DFT results

When Pb$_{3}$Nb$_{2}$SnO$_{9}$ [#164] is calculated with DFT (r2SCAN), the density of electronic states g(E) within roughly 0.4 eV on either side of the Fermi level is 0.352 states/eV per atom.
We ran DFT-PBEsol on Zr$_{4}$TiTaN$_{6}$ [#38] (+1% biaxial strain in the (100) plane) and found that its density of electronic states g(E) within roughly 0.4 eV on either side of the Fermi level is 0.325 states/eV per atom, its strain energy is 3.916 meV per atom and its average in-plane stress (tensile positive) is 5.801 GPa.